{"formula": "(11-1)-oriented SnC2O4 surface", "sg": "C2/c", "case": "terminated by SnO over O", "xc": "r²SCAN+rVV10", "γ_surf [J/m^2]": 0.19}
{"formula": "Sc4GeS2", "sg": "Cmcm", "case": "(001) surface, ending in Sc over S, Sc and ScGe", "xc": "r2SCAN", "work function [eV]": 3.25}
{"formula": "(112)-oriented CaAgPO4 surface", "sg": "Cmcm", "case": "terminated by O over O, from the bulk band edges", "xc": "HSE06", "IP [eV]": 6.59}
{"formula": "tetragonal chalcocite (Cu2S)", "case": "substitutional oxygen on the sulfur site, at the defect's most favorable μ limit", "xc": "r²SCAN with HSE06 band edges", "defect formation energy of the 0 charge state for EF at the valence band edge [eV]": 1.13, "defect formation energy of the -1 charge state for EF at the valence band edge [eV]": 3.21, "defect formation energy of the -2 charge state for EF at the valence band edge [eV]": 4.34}